First-principles data

| Formula | Space group | Case | Method | Remark | Result |
|---|---|---|---|---|---|
| Ba3Hf2MnO9 | P-3m1, #164 | for T = 600 K | r2SCAN+U | - | a-axis phonon thermal conductivity κph 4.0 W m-1 K-1; lattice thermal conductivity κl in the b direction 4.0 W m-1 K-1; lattice thermal conductivity κl in the c direction 4.0 W m-1 K-1 |
| α-thorium(IV) silicate | - | for T = 600 K | r²SCAN | - | a-axis phonon thermal conductivity κph 6.8 W m-1 K-1; lattice thermal conductivity κl in the b direction 6.8 W m-1 K-1; lattice thermal conductivity κl in the c direction 8.5 W m-1 K-1 |
| germanous oxide (GeO) | Pmn21, #31 | for T = 600 K | r2SCAN+rVV10 | - | lattice thermal conductivity 5.7 W m-1 K-1; phonon thermal conductivity of the isotopically pure crystal 5.8 W m-1 K-1; lattice thermal conductivity of a polycrystal with 100 nm grains 4.2 W m-1 K-1; phonon thermal diffusivity Dph 2.2 mm²/s; isochoric heat capacity per unit volume 2.56 MJ/(m³ K); heat-capacity-weighted anharmonic linewidth (% of frequency) 4.8 |
| As2O8ScY | I-4m2, #119 | for T = 300 K | r²SCAN | - | a-axis phonon thermal conductivity κph 6.6 W m-1 K-1; lattice thermal conductivity κl in the b direction 6.6 W m-1 K-1; lattice thermal conductivity κl in the c direction 8.2 W m-1 K-1 |
| pseudobrookite iron(III) titanate | - | for T = 300 K | r2SCAN+U | - | a-axis phonon thermal conductivity κph 9.0 W m-1 K-1; lattice thermal conductivity κl in the b direction 8.1 W m-1 K-1; lattice thermal conductivity κl in the c direction 11 W m-1 K-1 |
| Ba2CaTe3 | P-3m1 | at 600 K | r2SCAN+rVV10 | - | lattice thermal conductivity 1.8 W m-1 K-1; phonon thermal conductivity of the isotopically pure crystal 1.9 W m-1 K-1; lattice thermal conductivity of a polycrystal with 100 nm grains 1.5 W m-1 K-1; phonon thermal diffusivity Dph 1.8 mm²/s; isochoric heat capacity per unit volume 1.05 MJ/(m³ K); heat-capacity-weighted anharmonic linewidth (% of frequency) 3.4 |
| BaCa2MgO8Si2 | P-3, #147 | for T = 600 K | r²SCAN | - | a-axis phonon thermal conductivity κph 1.8 W m-1 K-1; lattice thermal conductivity κl in the b direction 1.8 W m-1 K-1; lattice thermal conductivity κl in the c direction 2.3 W m-1 K-1 |
| Ba2Cu2O13P2Te2 | C2/c, #15 | for T = 300 K | r²SCAN | - | a-axis phonon thermal conductivity κph 1.9 W m-1 K-1; lattice thermal conductivity κl in the b direction 0.54 W m-1 K-1; lattice thermal conductivity κl in the c direction 1.4 W m-1 K-1 |
| ordered BeSiAs0.5P1.5 | C2, #5 | for T = 600 K | r²SCAN | - | lattice thermal conductivity 33 W m-1 K-1; phonon thermal conductivity of the isotopically pure crystal 34 W m-1 K-1; lattice thermal conductivity of a polycrystal with 100 nm grains 13 W m-1 K-1; phonon thermal diffusivity Dph 15 mm²/s; isochoric heat capacity per unit volume 2.24 MJ/(m³ K); heat-capacity-weighted anharmonic linewidth (% of frequency) 0.67 |
| MgO3Pt | R3c, #161 | for T = 600 K | r²SCAN | - | lattice thermal conductivity 16 W m-1 K-1; phonon thermal conductivity of the isotopically pure crystal 16 W m-1 K-1; lattice thermal conductivity of a polycrystal with 100 nm grains 9.8 W m-1 K-1; phonon thermal diffusivity Dph 4.5 mm²/s; isochoric heat capacity per unit volume 3.60 MJ/(m³ K); heat-capacity-weighted anharmonic linewidth (% of frequency) 1.4 |
| AgBiO2 | P21/m, #11 | for T = 300 K | r2SCAN+rVV10 | - | a-axis phonon thermal conductivity κph 1.2 W m-1 K-1; lattice thermal conductivity κl in the b direction 5.7 W m-1 K-1; lattice thermal conductivity κl in the c direction 3.8 W m-1 K-1 |
| Al2O6W | P-31m, #162 | for T = 600 K | r²SCAN | - | a-axis phonon thermal conductivity κph 9.2 W m-1 K-1; lattice thermal conductivity κl in the b direction 9.2 W m-1 K-1; lattice thermal conductivity κl in the c direction 11 W m-1 K-1 |
| Fe3Sb2Ti2 | R3m, #160 | for T = 600 K | r²SCAN | - | lattice thermal conductivity 5.0 W m-1 K-1; phonon thermal conductivity of the isotopically pure crystal 5.1 W m-1 K-1; lattice thermal conductivity of a polycrystal with 100 nm grains 3.9 W m-1 K-1; phonon thermal diffusivity Dph 1.9 mm²/s; isochoric heat capacity per unit volume 2.66 MJ/(m³ K); heat-capacity-weighted anharmonic linewidth (% of frequency) 1.0 |
| AuBaFSe | Cmme, #67 | for T = 300 K | r²SCAN | - | a-axis phonon thermal conductivity κph 1.5 W m-1 K-1; lattice thermal conductivity κl in the b direction 1.5 W m-1 K-1; lattice thermal conductivity κl in the c direction 1.1 W m-1 K-1 |
| Mg3N3W | Cmcm, #63 | for T = 300 K | r²SCAN | - | a-axis phonon thermal conductivity κph 11 W m-1 K-1; lattice thermal conductivity κl in the b direction 12 W m-1 K-1; lattice thermal conductivity κl in the c direction 11 W m-1 K-1 |
| ZnSiAsP | Cc | at 600 K | r²SCAN | - | lattice thermal conductivity 10 W m-1 K-1; phonon thermal conductivity of the isotopically pure crystal 10 W m-1 K-1; lattice thermal conductivity of a polycrystal with 100 nm grains 4.3 W m-1 K-1; phonon thermal diffusivity Dph 5.1 mm²/s; isochoric heat capacity per unit volume 1.98 MJ/(m³ K); heat-capacity-weighted anharmonic linewidth (% of frequency) 1.6 |
| MnO4Ru | I41md, #109 | for T = 600 K | r2SCAN+U | - | a-axis phonon thermal conductivity κph 11 W m-1 K-1; lattice thermal conductivity κl in the b direction 11 W m-1 K-1; lattice thermal conductivity κl in the c direction 15 W m-1 K-1 |
| Al3Mn2 | P4132, #213 | for T = 300 K | r²SCAN | metallic, and in good metals electrons carry most of the heat; the lattice part leaves out scattering by electrons, so may be too high | lattice thermal conductivity 5.2 W m-1 K-1; phonon thermal conductivity of the isotopically pure crystal 5.2 W m-1 K-1; lattice thermal conductivity of a polycrystal with 100 nm grains 4.0 W m-1 K-1; phonon thermal diffusivity Dph 1.9 mm²/s; isochoric heat capacity per unit volume 2.65 MJ/(m³ K); heat-capacity-weighted anharmonic linewidth (% of frequency) 1.1 |
| NiO8PdV2 | P-3m1, #164 | for T = 300 K | r2SCAN+U | - | lattice thermal conductivity 11 W m-1 K-1; phonon thermal conductivity of the isotopically pure crystal 11 W m-1 K-1; lattice thermal conductivity of a polycrystal with 100 nm grains 6.9 W m-1 K-1; phonon thermal diffusivity Dph 4.3 mm²/s; isochoric heat capacity per unit volume 2.46 MJ/(m³ K); heat-capacity-weighted anharmonic linewidth (% of frequency) 1.4 |
| Al2As3Ga | Cc, #9 | for T = 600 K | r²SCAN | - | lattice thermal conductivity 18 W m-1 K-1; phonon thermal conductivity of the isotopically pure crystal 18 W m-1 K-1; lattice thermal conductivity of a polycrystal with 100 nm grains 7.3 W m-1 K-1; phonon thermal diffusivity Dph 10 mm²/s; isochoric heat capacity per unit volume 1.76 MJ/(m³ K); heat-capacity-weighted anharmonic linewidth (% of frequency) 0.89 |
| rubidium dysprosium double sulfate (RbDy(SO4)2) | Pnna, #52 | for T = 600 K | r²SCAN | - | lattice thermal conductivity 1.1 W m-1 K-1; phonon thermal conductivity of the isotopically pure crystal 1.1 W m-1 K-1; lattice thermal conductivity of a polycrystal with 100 nm grains 0.99 W m-1 K-1; phonon thermal diffusivity Dph 0.41 mm²/s; isochoric heat capacity per unit volume 2.60 MJ/(m³ K); heat-capacity-weighted anharmonic linewidth (% of frequency) 4.9 |
| MgZn3Se4 | I-42m | at 300 K | r²SCAN | - | a-axis phonon thermal conductivity κph 13 W m-1 K-1; lattice thermal conductivity κl in the b direction 13 W m-1 K-1; lattice thermal conductivity κl in the c direction 13 W m-1 K-1 |
| ordered Ba0.75Ca0.25F2 | I4/mmm, #139 | for T = 300 K | r²SCAN | - | lattice thermal conductivity 2.4 W m-1 K-1; phonon thermal conductivity of the isotopically pure crystal 2.4 W m-1 K-1; lattice thermal conductivity of a polycrystal with 100 nm grains 1.7 W m-1 K-1; phonon thermal diffusivity Dph 1.1 mm²/s; isochoric heat capacity per unit volume 2.11 MJ/(m³ K); heat-capacity-weighted anharmonic linewidth (% of frequency) 4.9 |
| CoFS | P2/m, #10 | for T = 300 K | r²SCAN | - | a-axis phonon thermal conductivity κph 7.7 W m-1 K-1; lattice thermal conductivity κl in the b direction 13 W m-1 K-1; lattice thermal conductivity κl in the c direction 4.7 W m-1 K-1 |